gas-phase reaction WCl5 + Si(NH2)(OSiH3)3 → W(NH2)Cl4 + SiCl(OSiH3)3, second reactant: a molecular model of an amino group on oxide; surface modeled: silicon oxynitride by CCSD(T)//ωB97X-D3(BJ) (remark: not checked against measurements; strong spin-orbit coupling is left out) -> ΔH of reaction at 298 K -59.4 kJ/mol
gas-phase reaction CH3CH(CH3)NC(CH3)NC(CH3)CH3 → CH3CH(CH3)NCCH2 + CH3C(CH3)NH by CCSD(T)//PBE0-D3(BJ) (remark: not checked against measurements) -> molar reaction enthalpy at 298 K 131.5 kJ/mol